| Formula | Symmetry | experiment | Functional | Remark | Formation energy [eV/atom] |
|---|---|---|---|---|---|
| ZrS2 | P21/c | ZrS2 (hexagonal, P-3m1): formation enthalpy = -577.4 kJ/mol (298 K) | DFT-PBEsol | - | -1.6 |
| HfSi2N4 | P21/m | - | MACE-MPA-0 (machine-learned potential) | - | -1.2 |
| Pt3Ca2O8 | R-3m | - | DFT-PBE | doubtful: it includes the strain energy of another functional's geometry | -1.3 |
| SnRbCsI4Br2 | I-4m2 | - | DFT (LDA) | - | -1.4 |
| ZnHgSeTe | P3m1 | - | DFT (LDA) | - | -0.2 |
| Hf5ZrC5N | Cm | - | DFT-PBE | - | -1.2 |
| Pb8PtPd | C222 | - | SevenNet-0 (machine-learned potential) | - | -0.1 |
| Cs2ZrF6 | P-3m1 | - | DFT-PBE | doubtful: it includes the strain energy of another functional's geometry | -3.4 |
| orthorhombic MgSiN2 | Pna21 | - | revPBE | doubtful: it includes the strain energy of another functional's geometry | -1.0 |
| HgPt2Fe | P4/mmm | - | DFT (LDA) | doubtful: it includes the strain energy of another functional's geometry | -0.1 |
| Sc3InO6 | R3 | - | DFT-PBE | - | -3.0 |
| SnSi5 | Amm2 | - | DFT-r2SCAN | - | 0.1 |